DFT results

Q: What does r2SCAN+SOC give for Au2SeS in Cm (remark: The undoped crystal's own electrons and holes change the coefficient by 10 μV/K or more up to 10¹⁸ per cm³ at 300 K, up to 10¹⁹ at 600 K and up to 10²⁰ at 900 K, and the second set's often at heavier doping and lower temperature too. Those values, of which some even have their sign reversed, hang on the gap, and on giving electrons and holes the same relaxation time. r2SCAN usually makes a gap too narrow. HSE06 gives these bands a gap of 0.55 eV)?
A: The undoped σ/τ along the least conducting axis at 300 K is 0.0091 ×10¹⁸ per Ω m s, the undoped σ/τ along the least conducting axis at 600 K is 0.29 ×10¹⁸ per Ω m s and the undoped σ/τ along the least conducting axis at 900 K is 1.2 ×10¹⁸ per Ω m s.

Task: estimate the r2SCAN+SOC result for tetradymite-type Sb2Te2Se in R-3m (remark: The undoped crystal's own electrons and holes change the coefficient by 10 μV/K or more up to 10¹⁸ per cm³ at 300 K, up to 10¹⁹ at 600 K and up to 10²⁰ at 900 K, and the second set's often at heavier doping and lower temperature too. Those values hang on the gap, and on giving electrons and holes the same relaxation time. r2SCAN usually makes a gap too narrow. HSE06 gives these bands a gap of 0.03 eV).
Answer: ratio of electrical conductivity to relaxation time at 300 K without doping 0.081 ×10¹⁸ per Ω m s, ratio of electrical conductivity to relaxation time at 600 K without doping 0.61 ×10¹⁸ per Ω m s and ratio of electrical conductivity to relaxation time at 900 K without doping 2.1 ×10¹⁸ per Ω m s